Relaxed structures from a DFT study of Nb on Si's site at the C core of the basal 30° Shockley partial in SiC (P63mc)

They can include metastable forms and reference structures, such as a clean host or a free molecule. Learned potentials proposed many of the starting structures, and made any amorphous part.

The defect in the dipole's cell (C448NbSi447, charge -2, net moment 1 μB), relaxed in r2SCAN:
896
Lattice="19.1785 -20.1684 -0.681 18.2296 20.1684 0.7312 0 0 12.3107" pbc="T T T"
C 15.431 -0.331 0.043
C 19.058 -2.834 0.144
Si 20.819 -2.199 0.124
C 17.263 -17.957 0.2
Si 20.832 -17.333 0.209
C 20.9 -5.354 0.235
Si 19.106 -4.728 0.218
C 13.765 -2.874 0.225
C 24.433 -2.8 0.18
Si 15.503 -2.22 0.158
Si 26.208 -2.137 0.195
C 15.549 -15.435 0.288
C 20.883 -15.44 0.26
Si 19.112 -14.809 0.266
C 19.139 -12.913 0.293
C 24.499 -12.923 0.324
Si 15.584 -12.29 0.323
Si 20.925 -12.291 0.296
C 15.594 -10.409 0.319
C 20.932 -10.398 0.304
Si 17.37 -9.773 0.298
Si 22.714 -9.764 0.327
C 12.037 -7.902 0.342
C 17.367 -7.882 0.276
C 22.707 -7.861 0.318
Si 15.586 -7.263 0.286
Si 20.919 -7.244 0.281
C 15.573 -5.381 0.251
Si 13.79 -4.762 0.282
Si 24.473 -4.696 0.276
Si 10.298 -2.347 0.275
C 13.805 -12.906 0.361
C 10.257 -10.395 0.421
C 26.288 -10.401 0.391
Si 12.038 -9.777 0.367
Si 10.252 -7.293 0.401
Si 26.285 -7.212 0.395
C 10.253 -5.436 0.393
C 26.281 -5.299 0.359
Si 28.071 -9.768 0.458
C 28.067 -7.854 0.482
Si 8.489 -4.773 0.502
Si 29.895 -4.699 0.546
C 31.672 -5.35 0.601
C 8.5 -2.89 0.561
C 29.938 -2.801 0.606
C 3.206 -2.848 0.677
Si 4.989 -2.223 0.665
Si 31.752 -2.192 0.694
C 5.032 -0.332 0.773
C 31.877 -0.297 0.841
Si 3.306 0.31 0.792
Si 35.415 0.321 0.847
Si 30.14 0.344 0.912
C 3.416 2.204 0.895
Nb 8.951 0.232 0.952
C 30.2 2.242 1.026
Si 7.047 2.779 0.989
Si 33.736 2.845 0.966
C 7.084 4.693 1.022
Si 5.303 5.338 0.982
C 8.891 2.282 1.103
Si 28.479 2.972 1.141
Si 10.702 5.303 1.143
Si 32.016 5.374 1.069
C 10.692 7.221 1.137
Si 7.112 7.859 1.053
C 28.489 4.826 1.161
Si 26.709 5.421 1.238
C 26.708 7.296 1.229
Si 12.474 7.853 1.212
Si 28.487 7.905 1.169
C 12.466 9.757 1.221
Si 24.927 10.401 1.225
C 24.928 12.278 1.22
C 25 2.252 1.313
Si 12.536 2.792 1.338
C 12.504 4.694 1.257
C 23.183 4.752 1.319
Si 16.075 5.347 1.326
Si 21.404 5.373 1.339
C 16.053 7.247 1.285
C 21.384 7.264 1.308
Si 17.827 7.875 1.305
Si 23.154 7.898 1.283
C 17.818 9.765 1.294
C 23.149 9.775 1.265
Si 14.249 10.39 1.265
Si 19.597 10.399 1.294
C 14.253 12.292 1.286
C 19.603 12.291 1.303
Si 12.473 12.923 1.253
Si 17.828 12.915 1.313
Si 23.158 12.908 1.27
C 17.85 14.804 1.346
C 23.168 14.782 1.304
Si 16.081 15.438 1.345
Si 21.409 15.431 1.344
Si 25.074 0.353 1.434
C 14.358 2.193 1.404
C 19.711 2.216 1.422
Si 17.918 2.835 1.419
Si 23.224 2.865 1.368
C 17.867 4.726 1.355
C 16.127 17.333 1.408
Si 17.918 17.964 1.428
C 23.346 -0.297 1.521
Si 14.485 0.294 1.545
Si 19.806 0.32 1.527
C 17.99 19.859 1.51
C 12.749 -0.354 1.586
C 18.061 -0.32 1.563
C 19.922 -17.958 1.734
Si 18.163 -17.329 1.748
C 16.396 -2.845 1.71
C 21.733 -2.823 1.686
Si 12.848 -2.241 1.748
Si 18.148 -2.209 1.67
Si 23.501 -2.182 1.684
C 18.211 -15.438 1.799
Si 16.444 -14.805 1.826
Si 21.789 -14.812 1.809
C 21.815 -12.912 1.835
Si 18.251 -12.289 1.836
C 18.26 -10.402 1.838
Si 20.039 -9.768 1.838
C 14.702 -7.89 1.834
C 20.032 -7.872 1.821
Si 18.247 -7.252 1.809
C 12.917 -5.402 1.84
C 18.228 -5.365 1.768
C 23.583 -5.334 1.817
Si 16.44 -4.736 1.775
Si 21.783 -4.718 1.769
C 27.207 -2.721 1.815
C 16.469 -12.913 1.854
Si 12.923 -12.274 1.91
Si 23.606 -12.295 1.86
C 12.929 -10.4 1.9
C 23.609 -10.395 1.874
Si 14.705 -9.774 1.86
Si 25.394 -9.761 1.92
C 25.388 -7.847 1.923
Si 12.922 -7.273 1.867
Si 23.598 -7.231 1.861
Si 11.14 -4.784 1.9
Si 27.191 -4.655 1.904
C 11.127 -2.917 1.857
Si 9.365 -9.771 1.969
C 9.363 -7.899 1.953
Si 7.59 -7.269 2.018
Si 28.966 -7.224 2.038
C 7.594 -5.4 2.044
C 28.975 -5.317 2.054
Si 5.83 -4.755 2.11
Si 29.051 -2.16 2.146
Si 32.581 -4.722 2.165
C 5.836 -2.879 2.177
C 32.629 -2.825 2.233
Si 2.345 -2.208 2.232
Si 7.604 -2.244 2.164
Si 34.429 -2.201 2.274
C 2.404 -0.312 2.317
Si 0.659 0.318 2.332
Si 5.915 0.287 2.336
Si 27.635 0.55 2.347
C 7.547 -0.419 2.418
C 34.514 -0.306 2.375
Si 32.759 0.329 2.407
C 29.272 -0.293 2.456
C 6.096 2.185 2.485
C 32.841 2.219 2.5
Si 4.333 2.827 2.457
C 4.385 4.722 2.505
Si 31.09 2.861 2.567
C 31.123 4.749 2.614
Si 8.004 5.313 2.584
C 8.007 7.23 2.599
C 27.62 2.369 2.704
Si 9.815 2.786 2.694
C 9.806 4.693 2.671
Si 29.369 5.419 2.692
C 29.376 7.294 2.7
Si 9.794 7.851 2.667
C 9.788 9.76 2.688
Si 25.852 2.919 2.822
C 25.827 4.791 2.795
Si 13.392 5.328 2.805
Si 24.054 5.398 2.842
C 13.376 7.235 2.767
C 18.722 7.255 2.85
C 24.043 7.281 2.819
Si 15.153 7.865 2.813
Si 20.493 7.885 2.845
Si 25.818 7.905 2.774
C 15.145 9.76 2.81
C 20.486 9.77 2.83
C 25.816 9.776 2.756
Si 11.57 10.393 2.751
Si 16.926 10.394 2.831
Si 22.262 10.404 2.81
C 11.57 12.303 2.777
C 16.931 12.291 2.847
C 22.266 12.288 2.813
Si 15.153 12.915 2.835
Si 20.496 12.916 2.843
C 11.638 2.175 2.879
C 22.359 2.23 2.926
Si 15.235 2.819 2.941
Si 20.578 2.847 2.947
C 15.191 4.714 2.866
C 20.529 4.736 2.89
Si 18.744 5.36 2.887
C 15.177 14.808 2.868
C 20.514 14.8 2.878
Si 18.749 15.436 2.896
C 10.109 -0.457 3.027
C 26.055 -0.247 2.988
Si 22.447 0.335 3.04
C 17.04 2.207 2.967
C 18.788 17.329 2.957
C 15.388 -0.329 3.113
C 20.704 -0.312 3.083
Si 11.771 0.263 3.076
Si 17.137 0.309 3.079
C 19.054 -2.834 3.223
Si 15.481 -2.217 3.235
Si 20.815 -2.199 3.202
C 17.264 -17.956 3.277
Si 20.828 -17.33 3.288
C 20.88 -15.438 3.337
Si 19.11 -14.808 3.343
C 15.562 -5.374 3.328
C 20.898 -5.354 3.314
Si 19.104 -4.728 3.296
C 13.736 -2.857 3.301
C 24.45 -2.788 3.257
Si 26.236 -2.118 3.278
C 15.549 -15.434 3.365
C 13.805 -12.905 3.439
C 19.138 -12.912 3.371
C 24.499 -12.922 3.402
Si 15.584 -12.287 3.4
Si 20.924 -12.29 3.374
C 15.592 -10.404 3.396
C 20.932 -10.397 3.382
Si 12.036 -9.77 3.444
Si 17.368 -9.77 3.376
Si 22.714 -9.764 3.405
C 12.034 -7.892 3.419
C 17.362 -7.879 3.354
C 22.706 -7.862 3.396
Si 15.58 -7.256 3.364
Si 20.918 -7.244 3.359
C 26.283 -5.299 3.435
Si 13.776 -4.745 3.36
Si 24.48 -4.69 3.353
Si 10.214 -2.257 3.394
C 10.257 -10.39 3.499
C 26.288 -10.4 3.47
Si 28.071 -9.768 3.536
Si 10.255 -7.271 3.474
Si 26.285 -7.212 3.472
C 10.254 -5.406 3.465
C 28.067 -7.853 3.559
Si 8.483 -4.774 3.577
Si 29.893 -4.7 3.629
C 8.478 -2.918 3.641
C 31.671 -5.35 3.68
C 29.934 -2.803 3.696
Si 4.99 -2.212 3.743
C 3.208 -2.846 3.756
Si 31.747 -2.187 3.779
C 5.013 -0.32 3.865
C 31.856 -0.293 3.938
Si 8.614 0.226 3.852
Si 3.294 0.315 3.88
Si 35.417 0.321 3.926
Si 30.1 0.352 4.007
C 3.409 2.209 3.973
Si 33.737 2.846 4.043
C 8.83 2.135 4.129
C 30.203 2.24 4.11
Si 7.044 2.788 4.055
C 7.083 4.694 4.097
Si 5.302 5.338 4.059
Si 32.017 5.375 4.146
Si 7.112 7.86 4.131
Si 28.474 2.928 4.228
C 28.485 4.802 4.243
Si 10.704 5.314 4.231
C 10.694 7.228 4.22
Si 28.487 7.909 4.246
C 12.504 4.697 4.34
Si 26.712 5.416 4.316
C 26.71 7.294 4.306
Si 12.475 7.856 4.293
C 12.467 9.759 4.3
C 23.15 9.776 4.342
Si 14.25 10.391 4.343
Si 24.928 10.404 4.302
C 24.929 12.282 4.297
Si 12.473 12.923 4.331
Si 23.159 12.912 4.349
C 25 2.261 4.387
Si 12.531 2.791 4.426
Si 23.225 2.866 4.442
C 17.866 4.725 4.432
C 23.183 4.754 4.396
Si 16.074 5.346 4.404
Si 21.404 5.374 4.416
C 16.053 7.246 4.363
C 21.385 7.265 4.385
Si 17.827 7.875 4.382
Si 23.154 7.899 4.36
C 17.818 9.765 4.372
Si 19.597 10.399 4.372
C 14.253 12.293 4.364
C 19.602 12.291 4.381
Si 17.828 12.915 4.391
C 17.85 14.804 4.425
C 23.171 14.789 4.383
Si 16.081 15.438 4.423
Si 21.41 15.434 4.422
Si 25.114 0.37 4.494
C 14.353 2.195 4.486
C 19.707 2.215 4.499
Si 17.914 2.833 4.497
C 16.128 17.333 4.485
Si 17.919 17.964 4.507
C 18.046 -0.321 4.635
C 23.366 -0.289 4.58
Si 14.453 0.295 4.63
Si 19.797 0.319 4.602
C 17.992 19.859 4.59
Si 18.14 -2.209 4.745
C 12.711 -0.341 4.679
C 19.923 -17.958 4.813
Si 18.163 -17.329 4.826
C 18.224 -5.364 4.845
Si 21.785 -4.717 4.845
C 16.385 -2.843 4.783
C 21.737 -2.821 4.759
Si 12.819 -2.223 4.833
Si 23.506 -2.174 4.755
C 18.211 -15.439 4.877
Si 16.444 -14.805 4.904
Si 21.79 -14.814 4.886
C 16.469 -12.913 4.931
C 21.816 -12.913 4.912
Si 18.25 -12.289 4.913
Si 23.606 -12.295 4.938
C 18.259 -10.401 4.915
Si 14.703 -9.769 4.937
Si 20.038 -9.767 4.916
C 14.697 -7.884 4.912
C 20.03 -7.871 4.899
Si 12.916 -7.262 4.945
Si 18.245 -7.251 4.886
Si 23.598 -7.231 4.937
C 12.904 -5.388 4.918
C 23.584 -5.335 4.891
Si 16.434 -4.734 4.851
C 27.198 -2.731 4.896
Si 12.924 -12.272 4.986
C 12.928 -10.397 4.976
C 23.61 -10.395 4.952
Si 9.367 -9.765 5.045
Si 25.394 -9.76 4.998
C 9.366 -7.889 5.026
C 25.389 -7.846 5.001
Si 11.125 -4.752 4.984
Si 27.189 -4.658 4.983
C 11.09 -2.882 4.958
Si 7.59 -7.267 5.096
Si 28.965 -7.226 5.117
C 7.596 -5.401 5.123
C 28.973 -5.321 5.133
Si 5.838 -4.744 5.187
Si 32.583 -4.724 5.242
Si 7.639 -2.232 5.219
Si 29.022 -2.148 5.225
C 5.856 -2.859 5.255
C 32.634 -2.828 5.308
Si 2.348 -2.206 5.311
Si 34.432 -2.201 5.351
C 2.405 -0.312 5.406
C 7.682 -0.349 5.38
Si 0.659 0.319 5.416
Si 5.963 0.293 5.4
C 29.16 -0.263 5.517
C 34.521 -0.306 5.45
Si 32.771 0.331 5.477
Si 4.336 2.824 5.531
C 6.101 2.187 5.556
C 32.845 2.22 5.577
Si 31.094 2.864 5.642
C 4.386 4.72 5.582
Si 9.786 2.718 5.73
C 9.795 4.655 5.729
C 31.125 4.751 5.691
Si 8.004 5.306 5.659
C 8.008 7.226 5.676
Si 9.793 7.851 5.747
C 27.591 2.372 5.777
Si 29.371 5.422 5.761
C 13.377 7.233 5.846
C 29.377 7.296 5.773
C 9.787 9.761 5.767
C 25.817 9.779 5.832
Si 11.57 10.393 5.83
Si 25.837 2.929 5.897
C 15.192 4.713 5.945
C 25.822 4.798 5.874
Si 13.392 5.324 5.885
Si 24.051 5.402 5.919
C 18.723 7.255 5.927
C 24.043 7.284 5.896
Si 15.154 7.864 5.891
Si 20.494 7.885 5.922
Si 25.818 7.907 5.851
C 15.144 9.76 5.888
C 20.486 9.77 5.908
Si 16.926 10.394 5.909
Si 22.263 10.405 5.887
C 11.569 12.302 5.855
C 16.931 12.291 5.924
C 22.267 12.29 5.891
Si 15.153 12.915 5.913
Si 20.497 12.917 5.921
C 15.177 14.807 5.946
C 25.949 -0.285 6.043
C 11.629 2.162 5.956
C 17.039 2.206 6.046
C 22.363 2.23 6.002
Si 15.233 2.816 6.021
Si 20.58 2.847 6.022
C 20.531 4.736 5.966
Si 18.746 5.36 5.963
C 20.515 14.802 5.956
Si 18.75 15.437 5.974
C 18.79 17.33 6.036
Si 22.459 0.335 6.106
Si 27.589 0.554 6.141
C 15.382 -0.331 6.191
C 20.713 -0.312 6.152
Si 11.781 0.259 6.23
Si 17.132 0.308 6.154
C 19.056 -2.835 6.295
C 24.434 -2.8 6.335
Si 15.475 -2.218 6.311
Si 20.818 -2.2 6.276
Si 26.208 -2.137 6.35
C 17.264 -17.957 6.356
Si 20.835 -17.335 6.365
C 15.549 -15.435 6.443
C 20.884 -15.441 6.415
Si 19.113 -14.81 6.421
C 19.139 -12.913 6.448
C 17.361 -7.879 6.431
Si 15.579 -7.256 6.441
Si 20.919 -7.244 6.435
C 15.56 -5.375 6.406
C 20.899 -5.354 6.39
Si 13.773 -4.746 6.437
Si 19.105 -4.728 6.371
Si 24.474 -4.697 6.431
C 13.729 -2.859 6.377
C 13.805 -12.905 6.515
C 24.499 -12.923 6.48
Si 15.584 -12.287 6.477
Si 20.925 -12.291 6.451
C 15.592 -10.404 6.472
C 20.932 -10.398 6.459
C 26.288 -10.402 6.548
Si 12.036 -9.77 6.521
Si 17.368 -9.771 6.453
Si 22.714 -9.764 6.483
C 12.033 -7.891 6.496
C 22.707 -7.861 6.473
C 10.254 -5.401 6.549
C 26.281 -5.299 6.515
C 10.258 -10.393 6.574
Si 28.07 -9.768 6.614
C 28.066 -7.853 6.637
Si 10.255 -7.269 6.551
Si 26.285 -7.212 6.551
Si 10.231 -2.25 6.56
C 10.225 -0.467 6.589
Si 8.483 -4.768 6.655
Si 29.895 -4.699 6.702
C 8.479 -2.906 6.722
C 31.672 -5.35 6.757
C 3.219 -2.843 6.834
C 29.938 -2.801 6.761
Si 5.007 -2.216 6.822
Si 31.752 -2.192 6.85
C 5.075 -0.324 6.935
Si 8.657 0.249 6.922
C 31.876 -0.297 6.997
Si 3.329 0.31 6.954
Si 35.415 0.321 7.005
Si 30.14 0.344 7.068
C 3.421 2.203 7.051
Si 7.045 2.79 7.129
Si 33.737 2.845 7.122
Si 5.302 5.338 7.136
C 8.82 2.142 7.201
C 30.2 2.242 7.182
C 7.082 4.694 7.174
Si 32.016 5.375 7.224
Si 7.112 7.857 7.208
Si 28.479 2.972 7.296
C 28.489 4.827 7.316
Si 10.696 5.288 7.296
C 10.691 7.213 7.293
Si 28.488 7.906 7.323
C 12.502 4.684 7.418
Si 26.709 5.422 7.393
C 16.055 7.246 7.44
C 26.708 7.297 7.384
Si 12.472 7.85 7.369
Si 23.154 7.898 7.438
C 12.465 9.755 7.377
C 17.819 9.765 7.45
C 23.15 9.775 7.42
Si 14.248 10.389 7.421
Si 19.597 10.4 7.449
Si 24.927 10.403 7.379
C 14.253 12.291 7.442
C 24.928 12.279 7.373
Si 12.472 12.923 7.408
Si 23.161 12.914 7.425
C 25 2.252 7.467
Si 12.523 2.773 7.5
Si 23.224 2.865 7.522
C 17.869 4.726 7.508
C 23.183 4.753 7.474
Si 16.077 5.347 7.479
Si 21.404 5.373 7.494
C 21.385 7.264 7.463
Si 17.828 7.875 7.459
C 19.603 12.292 7.459
Si 17.828 12.915 7.468
C 17.85 14.804 7.502
C 23.175 14.794 7.459
Si 16.081 15.438 7.501
Si 21.414 15.435 7.499
Si 25.074 0.353 7.588
C 14.354 2.187 7.568
C 19.712 2.216 7.574
Si 17.92 2.835 7.571
C 16.127 17.334 7.564
Si 17.919 17.964 7.585
C 18.063 -0.322 7.702
C 23.346 -0.297 7.674
Si 14.485 0.287 7.731
Si 19.807 0.32 7.673
C 17.989 19.859 7.671
C 21.733 -2.823 7.839
Si 18.148 -2.21 7.817
Si 23.501 -2.182 7.837
C 12.758 -0.364 7.806
C 19.927 -17.959 7.89
Si 18.166 -17.33 7.903
C 18.228 -5.366 7.921
Si 16.439 -4.738 7.926
Si 21.783 -4.718 7.923
C 16.396 -2.847 7.853
Si 12.842 -2.241 7.927
C 18.213 -15.44 7.954
Si 16.445 -14.806 7.981
Si 21.792 -14.816 7.964
C 16.47 -12.914 8.007
C 21.817 -12.915 7.99
Si 18.251 -12.29 7.99
Si 23.607 -12.296 8.015
C 18.26 -10.403 7.992
C 23.609 -10.396 8.03
Si 14.704 -9.774 8.015
Si 20.039 -9.768 7.993
C 14.701 -7.89 7.99
C 20.032 -7.872 7.976
Si 12.92 -7.272 8.023
Si 18.247 -7.252 7.963
Si 23.598 -7.231 8.017
C 12.912 -5.402 7.998
C 23.583 -5.335 7.971
C 27.207 -2.721 7.97
Si 12.923 -12.275 8.064
C 12.929 -10.401 8.052
Si 9.365 -9.772 8.119
Si 25.394 -9.762 8.076
C 9.363 -7.902 8.098
C 25.388 -7.847 8.079
Si 11.133 -4.781 8.079
Si 27.191 -4.655 8.06
C 11.111 -2.915 8.083
Si 7.59 -7.274 8.171
Si 28.965 -7.224 8.194
C 7.596 -5.408 8.198
C 28.975 -5.317 8.209
Si 5.841 -4.746 8.268
Si 32.581 -4.723 8.32
C 5.865 -2.86 8.34
Si 7.653 -2.243 8.3
Si 29.05 -2.16 8.301
C 32.628 -2.825 8.388
Si 2.352 -2.207 8.386
Si 34.428 -2.201 8.429
C 7.74 -0.356 8.453
C 2.419 -0.313 8.474
C 34.512 -0.306 8.531
Si 0.668 0.317 8.488
Si 6 0.286 8.496
Si 27.634 0.55 8.502
C 29.272 -0.293 8.612
Si 32.758 0.329 8.563
C 6.113 2.182 8.638
Si 4.344 2.819 8.611
C 32.841 2.219 8.655
Si 31.09 2.861 8.723
C 4.389 4.716 8.66
Si 8.003 5.302 8.736
Si 9.778 2.711 8.801
C 9.794 4.645 8.806
C 31.123 4.749 8.769
Si 29.369 5.419 8.847
C 8.008 7.222 8.754
Si 9.794 7.847 8.82
C 9.787 9.758 8.843
C 27.619 2.369 8.859
C 13.378 7.232 8.921
C 29.376 7.294 8.854
Si 25.817 7.905 8.929
C 25.815 9.776 8.91
Si 11.569 10.392 8.906
C 11.569 12.302 8.932
C 11.615 2.124 9.036
Si 25.851 2.918 8.977
C 15.197 4.715 9.019
C 20.53 4.736 9.044
C 25.827 4.79 8.95
Si 13.395 5.324 8.956
Si 18.746 5.36 9.041
Si 24.054 5.398 8.997
C 18.723 7.255 9.004
C 24.043 7.281 8.974
Si 15.154 7.864 8.968
Si 20.494 7.885 9
C 15.145 9.76 8.965
C 20.487 9.77 8.985
Si 16.926 10.394 8.987
Si 22.263 10.405 8.964
C 16.931 12.291 9.002
C 22.268 12.29 8.967
Si 15.153 12.915 8.99
Si 20.497 12.917 8.998
C 15.176 14.808 9.023
C 20.516 14.802 9.032
C 26.054 -0.247 9.143
C 17.052 2.208 9.12
C 22.361 2.23 9.08
Si 15.245 2.82 9.092
Si 20.58 2.847 9.1
Si 18.751 15.437 9.051
C 18.792 17.33 9.112
C 20.705 -0.311 9.234
Si 17.172 0.31 9.226
Si 22.448 0.335 9.193
C 15.45 -0.336 9.259
Si 11.805 0.217 9.348
C 17.264 -17.957 9.432
Si 20.837 -17.335 9.444
Si 19.105 -4.729 9.449
C 13.77 -2.881 9.45
C 19.055 -2.835 9.373
C 24.449 -2.787 9.412
Si 15.505 -2.223 9.385
Si 20.815 -2.199 9.355
Si 26.235 -2.118 9.433
C 15.55 -15.435 9.519
C 20.885 -15.442 9.493
Si 19.113 -14.811 9.499
C 19.139 -12.914 9.525
Si 20.926 -12.292 9.529
C 15.594 -10.409 9.549
C 20.932 -10.399 9.537
Si 17.37 -9.774 9.53
C 17.367 -7.883 9.508
Si 15.586 -7.264 9.519
Si 20.919 -7.245 9.513
C 15.574 -5.383 9.483
C 20.899 -5.354 9.468
Si 13.791 -4.765 9.513
Si 24.479 -4.69 9.508
C 13.805 -12.906 9.593
C 24.5 -12.925 9.558
Si 15.585 -12.29 9.553
C 26.288 -10.403 9.625
Si 12.038 -9.778 9.598
Si 22.714 -9.764 9.56
C 12.037 -7.905 9.574
C 22.706 -7.862 9.551
Si 10.252 -7.299 9.626
Si 26.285 -7.212 9.627
C 10.25 -5.448 9.623
C 26.283 -5.299 9.59
C 10.256 -10.394 9.652
Si 28.071 -9.769 9.691
C 28.067 -7.854 9.714
Si 8.483 -4.797 9.733
Si 10.255 -2.357 9.683
C 31.671 -5.35 9.835
Si 29.893 -4.7 9.784
C 8.486 -2.938 9.801
C 3.215 -2.845 9.91
C 29.934 -2.803 9.851
Si 5.002 -2.217 9.901
Si 31.746 -2.187 9.934
C 5.068 -0.325 10.009
Si 3.328 0.309 10.027
C 31.856 -0.293 10.093
Si 8.616 0.215 10.071
Si 35.418 0.321 10.079
C 3.423 2.202 10.13
C 10.272 -0.56 10.217
Si 30.1 0.352 10.163
Si 7.047 2.784 10.214
Si 33.737 2.846 10.198
Si 5.304 5.335 10.216
C 8.828 2.122 10.29
C 30.202 2.24 10.266
C 7.086 4.689 10.254
Si 32.017 5.374 10.301
Si 7.113 7.856 10.286
Si 28.473 2.928 10.383
C 28.485 4.802 10.398
Si 10.703 5.297 10.365
C 10.694 7.217 10.367
Si 12.474 7.852 10.444
Si 28.486 7.907 10.4
C 25 2.261 10.542
C 12.507 4.684 10.485
Si 26.711 5.415 10.471
C 16.054 7.246 10.518
C 21.384 7.264 10.541
C 26.709 7.293 10.461
Si 17.828 7.875 10.537
Si 23.154 7.898 10.515
C 12.466 9.756 10.454
C 17.819 9.765 10.527
C 23.15 9.775 10.497
Si 14.249 10.389 10.498
Si 19.597 10.399 10.526
Si 24.928 10.402 10.457
C 14.253 12.292 10.519
C 19.603 12.292 10.535
C 24.93 12.28 10.453
Si 12.472 12.922 10.486
Si 17.828 12.915 10.545
Si 23.161 12.911 10.502
C 23.173 14.788 10.535
Si 25.113 0.37 10.65
C 14.373 2.191 10.634
Si 12.541 2.778 10.561
Si 23.225 2.866 10.597
C 17.869 4.726 10.587
C 23.183 4.753 10.551
Si 16.077 5.347 10.557
Si 21.404 5.373 10.571
C 17.851 14.804 10.579
Si 16.081 15.438 10.578
Si 21.413 15.433 10.577
C 16.128 17.333 10.639
C 23.365 -0.289 10.736
C 19.714 2.216 10.655
Si 17.922 2.835 10.651
Si 17.92 17.964 10.66
C 17.993 19.859 10.742
C 12.887 -0.37 10.819
C 18.067 -0.32 10.792
Si 14.562 0.293 10.773
Si 19.809 0.32 10.758
C 16.402 -2.848 10.938
C 21.736 -2.82 10.915
Si 18.152 -2.209 10.9
Si 23.505 -2.174 10.91
C 19.925 -17.959 10.967
Si 18.164 -17.33 10.981
C 18.212 -15.44 11.032
Si 21.792 -14.816 11.042
Si 18.249 -7.253 11.041
C 18.23 -5.367 11.001
C 23.584 -5.335 11.046
Si 16.443 -4.739 11.006
Si 21.784 -4.716 11
Si 12.882 -2.267 10.985
Si 16.445 -14.806 11.059
C 16.469 -12.914 11.086
C 21.817 -12.915 11.068
Si 12.924 -12.276 11.142
Si 18.251 -12.291 11.068
Si 23.607 -12.296 11.093
C 12.93 -10.403 11.132
C 18.26 -10.404 11.07
C 23.61 -10.396 11.107
Si 14.709 -9.781 11.093
Si 20.039 -9.769 11.071
C 14.713 -7.903 11.068
C 20.032 -7.873 11.054
Si 12.935 -7.296 11.1
Si 23.598 -7.231 11.093
C 12.941 -5.439 11.074
Si 11.163 -4.864 11.138
Si 27.188 -4.658 11.138
C 11.19 -3.055 11.107
C 27.197 -2.731 11.051
Si 9.364 -9.775 11.201
Si 25.394 -9.761 11.153
C 9.363 -7.905 11.183
C 25.388 -7.846 11.156
Si 7.591 -7.274 11.254
Si 28.965 -7.226 11.271
C 7.595 -5.406 11.283
C 28.973 -5.321 11.288
Si 5.832 -4.756 11.346
Si 32.583 -4.724 11.396
C 5.844 -2.88 11.417
Si 7.62 -2.257 11.367
Si 29.021 -2.148 11.38
C 32.634 -2.828 11.463
Si 2.347 -2.208 11.463
Si 34.432 -2.201 11.505
C 7.66 -0.417 11.512
C 2.411 -0.314 11.546
C 34.521 -0.307 11.604
Si 0.663 0.317 11.563
Si 5.986 0.273 11.593
Si 32.771 0.331 11.631
C 29.16 -0.263 11.673
C 6.116 2.177 11.722
C 32.845 2.22 11.732
Si 4.346 2.818 11.691
C 4.389 4.716 11.739
Si 31.094 2.863 11.796
C 31.125 4.751 11.846
Si 8.004 5.304 11.814
C 8.009 7.224 11.832
C 10.358 -0.6 11.857
C 27.591 2.372 11.932
Si 9.817 2.745 11.87
C 9.805 4.666 11.876
Si 29.37 5.421 11.916
C 29.376 7.295 11.929
Si 9.794 7.848 11.897
C 9.787 9.758 11.92
C 25.821 4.797 12.03
Si 13.393 5.324 12.033
C 13.376 7.232 11.998
Si 15.154 7.864 12.045
Si 25.817 7.904 12.006
C 15.144 9.76 12.043
C 25.815 9.774 11.988
Si 11.57 10.392 11.984
Si 22.263 10.403 12.042
C 11.569 12.302 12.01
C 22.267 12.288 12.044
C 11.656 2.149 12.1
Si 25.837 2.929 12.052
C 15.194 4.715 12.098
C 20.53 4.736 12.122
Si 18.746 5.36 12.119
Si 24.05 5.401 12.075
C 18.722 7.255 12.083
C 24.041 7.283 12.052
Si 20.494 7.884 12.078
C 20.486 9.769 12.063
Si 16.926 10.394 12.064
C 16.931 12.291 12.079
Si 15.153 12.915 12.068
Si 20.497 12.916 12.075
C 15.178 14.807 12.1
C 20.514 14.8 12.109
Si 18.75 15.436 12.128
C 25.948 -0.285 12.199
C 17.048 2.208 12.2
C 22.364 2.23 12.158
Si 15.242 2.821 12.171
Si 20.581 2.847 12.179
C 18.789 17.33 12.189
C 20.714 -0.311 12.314
Si 11.91 0.234 12.279
Si 17.163 0.31 12.317
Si 22.46 0.336 12.264
Si 27.589 0.554 12.296
